Simulation summary

At the r2SCAN+rVV10 level, a ferroelectric o-phase (Pca21) HfO2 (001) layer between two grounded O-terminated IrO2 (100) contacts (8 cation planes thick, rutile IrO2 strained to fit the film, abrupt single-domain model, polarization counted from cubic fluorite) (remark: not checked against measurements) shows a principal strain ε_min of the electrode constrained to the film lattice (negative if compressive) of -5.1 % and a max. principal electrode strain for lattice matching to the film (tensile > 0) of -3.4 %.
According to r2SCAN+rVV10, a wurtzite AlN(0001) thin-film capacitor with its top and bottom Ni(111) electrodes shorted together (monodomain ferroelectric 8 cation layers thick, fcc Ni constrained to its in-plane lattice, abrupt interfaces) (remark: not checked against measurements) has a principal strain ε_min of the electrode constrained to the film lattice (negative if compressive) of -4.4 % and a max. principal electrode strain for lattice matching to the film (tensile > 0) of -4.4 %.
According to r2SCAN+rVV10, a shorted capacitor of tetragonal (P4mm) BaTiO3 (001) between Ir(001) electrodes (16 cation planes thick, ending in TiO2 below and BaO above, fcc Ir strained to fit the film, abrupt single-domain model) (remark: not checked against measurements) has a principal strain ε_min of the electrode constrained to the film lattice (negative if compressive) of 3.1 % and a max. principal electrode strain for lattice matching to the film (tensile > 0) of 3.1 %.
At the r2SCAN+rVV10 level, a VN(001)/P4mm-PbTiO3(001)/VN(001) capacitor under short-circuit boundary conditions (17 cation planes thick, ending in PbO, rock-salt VN strained to fit the film, abrupt single-domain model) (remark: not checked against measurements) shows a principal strain ε_min of the electrode constrained to the film lattice (negative if compressive) of -5.3 % and a max. principal electrode strain for lattice matching to the film (tensile > 0) of -5.3 %.